First-principles data

Crystal  Symmetry  System  Functional  Remark  Result
W7Mo  P-4m2, tetragonal  uniaxially strained by -1% along [110]  PET-MAD-S 1.6 (machine-learned potential)  -  strain energy Es 1.511 meV atom⁻¹; tension-positive uniaxial stress -2.980 GPa
AlBN2  R3m, rhombohedral  +1% (0001) biaxial strain  SevenNet-l3i5 (machine-learned potential)  -  strain energy Es 2.807 meV atom⁻¹; avg. in-plane stress (+ = tension) 5.277 GPa
MoSSe  P63mc  +1.6% biaxial strain in the (0001) plane  MACE-MPA-0+D3(BJ) (machine-learned potential)  -  strain energy Es 8.139 meV atom⁻¹; avg. in-plane stress (+ = tension) 4.167 GPa
Hf2ZrNb2N5  R3m, rhombohedral  [11-20] axis strained by +3.6%, remaining dimensions unchanged  PET-OMAD-S (machine-learned potential)  -  strain energy Es 17.99 meV atom⁻¹; tension-positive uniaxial stress 13.91 GPa
SrRuO3  I4/mcm  -3% biaxial strain in the (001) plane  DFT (PBEsol)  doubtful  strain energy Es 21.24 meV atom⁻¹; avg. in-plane stress (+ = tension) -8.518 GPa
B1 InN  -  -0.75% (001) biaxial strain  GFN1-xTB (tight binding)  -  strain energy Es 1.409 meV atom⁻¹; avg. in-plane stress (+ = tension) -2.470 GPa
berlinite (AlPO4)  -  -2.4% (11-20) biaxial strain  MACE-MPA-0 (machine-learned potential)  -  strain energy Es 3.587 meV atom⁻¹; avg. in-plane stress (+ = tension) -1.758 GPa
La2FeNiGa4  Amm2, orthorhombic  +2.4% (001) biaxial strain  PET-OMat-S (machine-learned potential)  -  strain energy Es 8.712 meV atom⁻¹; avg. in-plane stress (+ = tension) 2.802 GPa
MnCo4Ni3  P-4m2  -1% uniaxial strain along [001]  SevenNet-l3i5 (machine-learned potential)  -  strain energy Es 0.535 meV atom⁻¹; tension-positive uniaxial stress -1.521 GPa
MoZrSe4  P-6m2, hexagonal  -2% (0001) biaxial strain  GFN1-xTB (tight binding)  doubtful: it relaxed to a cell whose proportions differ from the given one's by over 8%  strain energy Es 8.359 meV atom⁻¹; avg. in-plane stress (+ = tension) -3.156 GPa
Si4C  Cm, monoclinic  +0.5% (0001) biaxial strain  Tersoff (force field)  -  strain energy Es 0.597 meV atom⁻¹; avg. in-plane stress (+ = tension) 1.200 GPa
xenotime-type ScPO4  -  uniaxially strained by +0.75% along [110]  PET-OMat-S (machine-learned potential)  -  strain energy Es 0.208 meV atom⁻¹; tension-positive uniaxial stress 0.803 GPa